Computed values

compound & system & theory & remark & average length of the bonds undergoing the stretching vibration [angstrom] \\
\hline
clean Cu(111) surface & band of the Mo-C stretch of C bonded to Mo and O (one mode per cell) at the reacting site after the step Mo(CO)6 → Mo(CO)5* + CO*, cell area 0.9 nm² & PBEsol & the product may have lower forms & 2.030 \\